DFT results

According to r2SCAN, ZrIBr in R3m has a B_0 of 22 GPa. At the r2SCAN level, BiNaSe2 in R-3m, rhombohedral shows a B_0 of 38 GPa. At the r2SCAN+rVV10 level, PbCa3Te4 in Pmmm, orthorhombic shows a B_0 of 42 GPa. At the r2SCAN level, Si3O6I in C2/m, monoclinic shows a B_0 of 65 GPa. According to r2SCAN, AlCsSe2 in C2/c, monoclinic has a B_0 of 15 GPa. At the r2SCAN+rVV10 level, Bi2In in P-3m1, trigonal shows a B_0 of 48 GPa. At the PBEsol level, Pd2Rh2Sr3Ba2Ge4H5F in Imm2, orthorhombic shows a B_0 of 57 GPa. At the r2SCAN+rVV10 level, Sc2TcCu in Fm-3m shows a B_0 of 122 GPa.